When Ba5SrLa2In8 (space group #139) is calculated with SevenNet-0 (machine-learned potential), the formation energy from the elements is -0.47 eV atom⁻¹.

When AgAu5Sn4Sb4 (space group #2) is calculated with PET-MAD-S 1.6 (machine-learned potential), the formation energy from the elements is -0.05 eV atom⁻¹.

When WCrFeAl (space group #216) is calculated with DFT (PBEsol), the formation energy from the elements is -0.10 eV atom⁻¹.

We ran DFT (PBEsol) on Ag2BiO3 (space group #7) and found that its formation energy from the elements is -0.57 eV atom⁻¹.